* Mo in Im-3m, random distribution of Ni on the Mo sublattice, concentration of 12.0 per 100 host sites, no thermal vibrations, isotropic average: PBEsol + Kubo-Greenwood ρ_res 53.3 micro-ohm cm, residual resistivity per unit defect concentration 4.4 μΩ cm per % of sites